DFT results

* CsLaGe2O6 (P4/mmm): SevenNet-0 (machine-learned potential) (remark: without LO-TO splitting) maximum zone-center phonon frequency (no LO-TO splitting) 537 cm-1
* orthorhombic Co2 Ni1 Zr2 (Immm, #71), +1.6% biaxial strain in the (001) plane: PBEsol D(E) averaged from about 0.2 eV below to about 0.2 eV above EF 1.149 states/eV per atom, E_strained − E_unstrained 4.752 meV per atom, mean in-plane normal stress in the tension-positive convention 3.196 GPa
* monoclinic Nb8 Ni3 Pd1 (C2/m, #12): PBEsol average volume per atom 15.4 Å³ per atom
* orthorhombic Al1 Cu2 Rh2 Ti3 (Pmm2, #25), +2.4% biaxial strain in the (001) plane, other dimensions held: r²SCAN reflectance at 589 nm 51.31 %, n at 589 nm 3.333, optical extinction coefficient at a wavelength of 589 nm 2.934, n at 193 nm 1.288, optical extinction coefficient at a wavelength of 193 nm 2.206